First-principles data

PbSn2HgTe4 (P2/m); LDA; DOS near E_F (about ±0.4 eV): 0.321 states/eV per atom
LaFe12 (I4/mmm); PBEsol; DOS near E_F (about ±0.4 eV): 1.292 states/eV per atom; spin polarisation in the vicinity of the Fermi level: 11.01 %; maximum site-projected spin moment: 2.347 Bohr magnetons
Sr6AlGaO2 (P4/mmm), P4/mmm order with 33% unlike pairs; BEEF-vdW; DOS near E_F (about ±0.4 eV): 0.690 states/eV per atom; ΔE relative to the Fm-3m configuration: -0.131 meV per atom
TiHf2VO8 (C222), +2% equibiaxial strain in (100); WC; DOS near E_F (about ±0.4 eV): 0.274 states/eV per atom; spin polarisation in the vicinity of the Fermi level: 94.97 %; maximum site-projected spin moment: 0.929 Bohr magnetons